[GGA-PBEsol] ReZrS4, two-dimensional crystal: density of states within about 0.2 eV of the Fermi level = 0.288 states/eV per atom
[r²SCAN] Sr2CdPBi in P4/mmm: density of states within about 0.2 eV of the Fermi level = 0.213 states/eV per atom
[r²SCAN] Ru5W2 in No. 166, +2.4% biaxial strain in (0001), no Poisson relaxation: density of states within about 0.2 eV of the Fermi level = 1.129 states/eV per atom, energy relative to the unstrained cell = 35.40 meV/atom, mean in-plane stress, positive in tension = 15.31 GPa
[GGA-PBEsol] Ba2PVN4 in No. 99: density of states within about 0.2 eV of the Fermi level = 0.261 states/eV per atom, spin polarisation near the Fermi level = -0.62 %, largest spin moment on one atom = 0.681 μB
[WC] Pd5Ir3 in No. 123: density of states within about 0.2 eV of the Fermi level = 1.615 states/eV per atom
[HSE] Ta3PdPt2 in P4/mmm: density of states within about 0.2 eV of the Fermi level = 0.480 states/eV per atom
[r²SCAN] HfInS2 in R-3m: density of states within about 0.2 eV of the Fermi level = 0.389 states/eV per atom, mean Fermi velocity = 6.280 10⁵ m/s, shear modulus (Hill average) = 15.41 GPa, Young's modulus (Hill average) = 40.80 GPa, elastic constant C11 = 101.3 GPa, elastic constant C12 = 33.17 GPa
[N12] Ni5GeS2 in No. 139: density of states within about 0.2 eV of the Fermi level = 0.625 states/eV per atom
[WC] AgCrTa2 in No. 123: density of states within about 0.2 eV of the Fermi level = 0.887 states/eV per atom, mean Fermi velocity = 2.832 10⁵ m/s
[N12] Sc4BSb2 in No. 139: density of states within about 0.2 eV of the Fermi level = 0.694 states/eV per atom, shear modulus (Hill average) = 37.56 GPa, Young's modulus (Hill average) = 97.27 GPa, elastic constant C11 = 183.8 GPa, elastic constant C12 = 19.15 GPa, elastic constant C13 = 28.61 GPa
[v2-sregTM] Zr2TiLiO6 in No. 87, constrained to the LiTiPb2O6 lattice: density of states within about 0.2 eV of the Fermi level = 0.321 states/eV per atom, spin polarisation near the Fermi level = 55.72 %, largest spin moment on one atom = 0.257 μB
[DFT-LDA] TaHf2Se6 in No. 148, biaxial ε∥ = +1.6%, (0001) plane: density of states within about 0.2 eV of the Fermi level = 0.463 states/eV per atom
[GGA-PBEsol] W4Nb5 in No. 139, biaxial ε∥ = -1%, (001) plane: density of states within about 0.2 eV of the Fermi level = 0.741 states/eV per atom, energy relative to the unstrained cell = 4.863 meV/atom, mean in-plane stress, positive in tension = -4.017 GPa
[GGA-PBEsol] Rh4ZrY3 in No. 123, +2% biaxial strain in (001), no Poisson relaxation (remark: doubtful: the k-mesh, or the interpolation on it, may be too coarse): density of states within about 0.2 eV of the Fermi level = 0.582 states/eV per atom
[SCAN] Pt2Ni in No. 65: density of states within about 0.2 eV of the Fermi level = 1.076 states/eV per atom, spin polarisation near the Fermi level = -45.58 %, largest spin moment on one atom = 1.044 μB
[DFT-LDA] Fe2C in No. 140, under 4 GPa pressure: density of states within about 0.2 eV of the Fermi level = 1.016 states/eV per atom, spin polarisation near the Fermi level = -20.34 %, largest spin moment on one atom = 1.478 μB
[HSEsol] NiRu5W2 in No. 38, biaxial ε∥ = +2%, (001) plane (remark: doubtful: the average over energy may be far from the value at the Fermi level itself, and can even change the other way): density of states within about 0.2 eV of the Fermi level = 0.455 states/eV per atom
[r²SCAN] Ni3Pt5 in No. 119: density of states within about 0.2 eV of the Fermi level = 1.178 states/eV per atom, spin polarisation near the Fermi level = -52.54 %, largest spin moment on one atom = 1.036 μB
[DFT-LDA] Bi2NiV6 in No. 189, constrained to the Ti6NiBi2 lattice: density of states within about 0.2 eV of the Fermi level = 1.350 states/eV per atom, largest spin moment on one atom = 0.000 μB
[r2SCAN+SOC] PbAgSr in No. 189: density of states within about 0.2 eV of the Fermi level = 0.429 states/eV per atom
[r²SCAN] Pd7Cd in Fm-3m, +1.2% biaxial strain in the (110) plane: density of states within about 0.2 eV of the Fermi level = 1.364 states/eV per atom, energy relative to the unstrained cell = 3.276 meV/atom, mean in-plane stress, positive in tension = 2.856 GPa
[r²SCAN] Ir3FeMn4 in No. 139: density of states within about 0.2 eV of the Fermi level = 0.479 states/eV per atom, spin polarisation near the Fermi level = 93.98 %, largest spin moment on one atom = 3.650 μB, orbital moment of the most magnetic element = 0.059 μB
[optB88-vdW] VTiGe4 in No. 22, biaxial ε∥ = +2.4%, (001) plane: density of states within about 0.2 eV of the Fermi level = 0.487 states/eV per atom
[vdW-DF3-opt2] Rb4PtAs2 in R-3m, at 6 GPa: density of states within about 0.2 eV of the Fermi level = 0.829 states/eV per atom